Calculated properties

otherwise H-passivated Si(001)-(2×1) surface, band of the rock of SiH3 bonded to Ge (2 modes per cell) at the reacting site after the step Si2H6(g) → SiH3* + SiH3* (at the two atoms of one dimer (bare Si and bare Ge)), in-plane cell area of 2.4 nm² | rev-vdW-DF2 (remark: not checked against measurements; the product may have lower forms) | out-of-plane IR intensity per cell 0.0 km/mol
hydroxylated α-cristobalite SiO2(101) (single silanols, 4.9 OH/nm²), band of the skeletal bend at C bonded to three C and N (mixed with the skeletal bend at Mo bonded to three N and O; rock of CH3 bonded to C; the 2nd highest in wavenumber of 3 such; one mode per cell) at the reacting site after the step O-H* + Mo(NtBu)2(NMe2)2 → O-Mo(NtBu)2(NMe2)* + HNMe2, in-plane cell area of 1.6 nm² | r2SCAN+rVV10 (remark: not checked against measurements; the product may have lower forms) | out-of-plane IR intensity per cell 0.7 km/mol